Q: What does r2SCAN+rVV10//rev-vdW-DF2 give for CH3N(CH3)NH on the Hf/N-terminated (100) surface of HfN (remark: the same calculation in rev-vdW-DF2 missed its lab check; the program warned about an electronic state)?
A: The ΔEf (vs. CH4(g), NH3(g), H2(g)) is 1.55 eV.

Task: estimate the RPBE//rev-vdW-DF2 result for atomic N adsorbed on N-terminated ε-TaN(10-11) (remark: the same calculation in rev-vdW-DF2 missed its lab check).
Answer: formation energy ΔEf with respect to gaseous NH3 and H2 -0.42 eV

Task: estimate the rev-vdW-DF2 result for adsorbed CHCHCCCH2CHC on Ir(111) (remark: this method missed its lab check).
Answer: formation energy ΔEf with respect to gaseous CH4 and H2 6.15 eV

Q: What does HSE06 give for an O vacancy near the monoclinic-HfO2(001)/amorphous-SiO2 interface (3.4 Å into the monoclinic HfO2 from interface 1, at a site bonded to 3 Hf, Fermi level at the VBM of monoclinic HfO2, against O2 molecules) (remark: one site in one model; not checked against measurements)?
A: The ΔHf (q = 0) is 6.45 eV, the ΔHf (q = -1) is 11.89 eV and the ΔHf (q = -2) is 17.07 eV.